At the PBE level, Al4SbAs3 (P-43m) (-3% uniaxial strain along [001]) shows a hole effective mass (harmonic mean over directions) of 0.187 m_0, an E_strain of 4.580 meV/atom and a uniaxial normal stress (compression negative) of -1.868 GPa.
According to r2SCAN+rVV10, a two-dimensional structure of germanium(II) selenide (GeSe) (biaxial in-plane strain ε = +0.75%) has a hole effective mass (harmonic mean over directions) of 0.198 m_0.
According to GLLB-SC, Hf3Ge3N8 (C2) has a hole effective mass (harmonic mean over directions) of 1.040 m_0.
According to r2SCAN, Ge2SnC3 (P3m1) (remark: doubtful: the gap is so narrow that the bands may be inverted) has a hole effective mass (harmonic mean over directions) of 0.243 m_0.
At the LDA level, Mg4CaO5 (Immm) shows a hole effective mass (harmonic mean over directions) of 0.822 m_0, a Voigt–Reuss–Hill shear modulus of 116.3 GPa, a modulus of elasticity (Hill average) of 281.0 GPa, a Hill-averaged Poisson ratio of 0.208 and a polycrystalline longitudinal sound velocity of 9.311 km/s.
At the r2SCAN level, Ca2Mg4SbBi3 (P3m1) shows a hole effective mass (harmonic mean over directions) of 0.192 m_0.
At the RPBE+U level, rutile titanium(IV) oxide (P4_2/mnm) (pressure: 4.5 GPa) shows a hole effective mass (harmonic mean over directions) of 2.205 m_0. When TiO2 (anatase, I41/amd) at ambient pressure is measured, the hole mass is 0.8 m_e.
At the TASK level, 4H-carborundum shows a hole effective mass (harmonic mean over directions) of 0.652 m_0. When SiC (P63mc) is measured, the hole mass is 1 m_e (4H, 300 K).
According to PBE, NaLiBa2As2 (P-62m) (-3% biaxial strain in the (10-10) plane) has a hole effective mass (harmonic mean over directions) of 0.265 m_0, an E_strain of 9.558 meV/atom and an average in-plane normal stress (+ tensile, − compressive) of -1.734 GPa.
According to mBJ, Sn3Ge3N8 (Pm) (remark: doubtful) has a hole effective mass (harmonic mean over directions) of 2.454 m_0.
At the LAK level, LaBiAl2O6 (P42/mcm) shows a hole effective mass (harmonic mean over directions) of 1.167 m_0.
According to r2SCAN+rVV10, a sheet of WSe2 has a hole effective mass (harmonic mean over directions) of 0.421 m_0.
At the PBE+D3(BJ) level, LiGaF4 (lithium gallium fluoride) (R-3m) (remark: doubtful) shows a hole effective mass (harmonic mean over directions) of 2.946 m_0.
According to TPSS, KYTi2O6 (potassium yttrium titanium oxide) (P4/mmm) (in the unit cell of KYHf2O6) has a hole effective mass (harmonic mean over directions) of 1.524 m_0.
At the PBE level, wurtzite CdSe (P63mc) (+1.2% biaxial strain in the (0001) plane) shows a hole effective mass (harmonic mean over directions) of 0.166 m_0, an E_strain of 1.716 meV/atom and an average in-plane normal stress (+ tensile, − compressive) of 0.906 GPa. Experiment gives unstrained CdSe (P63mc) a hole mass of 0.6 m_e (density-of-states).
According to GLLB-SC, TiMoN2O2 (C2/m) (remark: doubtful) has a hole effective mass (harmonic mean over directions) of 2.615 m_0.
According to LDA, LuYIn2O6 (lutetium yttrium indium oxide) (Imm2) has a hole effective mass (harmonic mean over directions) of 1.311 m_0.
According to PBE, PbCP2H5I3 (Amm2) has a hole effective mass (harmonic mean over directions) of 0.765 m_0.
At the PBEsol level, wurtzite lithium iodide ((0001) plane strained biaxially by -2.25%) shows a hole effective mass (harmonic mean over directions) of 0.880 m_0, an E_strain of 2.434 meV/atom and an average in-plane normal stress (+ tensile, − compressive) of -0.561 GPa.
At the LAK level, a two-dimensional structure of molybdic anhydride (MoO3) shows a hole effective mass (harmonic mean over directions) of 1.234 m_0.
According to PBE, ScSi2TaO8 (I-4m2) has a hole effective mass (harmonic mean over directions) of 2.526 m_0.
At the optB88-vdW level, MgZnSi2O6 (Cm) (+2% uniaxial strain along [010], other dimensions held) (remark: doubtful) shows a hole effective mass (harmonic mean over directions) of 2.422 m_0.
At the WC level, Mg4Se3Te (P3m1) shows a hole effective mass (harmonic mean over directions) of 0.496 m_0.
At the PBEsol level, GaScN2 (gallium scandium nitride) (Cm) shows a hole effective mass (harmonic mean over directions) of 1.902 m_0.